Simulation summary

ωB97M-V/SMD//B3LYP-D4 predicts that the transition state in the aqueous cleavage of the Ti-N bond of Ti(NH2)3-NHTi(NH2)3 (a cluster model of a nitrogen-rich nitride of Ti) by acid hydrolysis with H3O⁺ (3 further explicit waters, etchant at 1 mol/L, hydrolysis; at this point: Ti-N breaks) has a Ti-N Wiberg bond order (bond to the leaving group) of 0.04.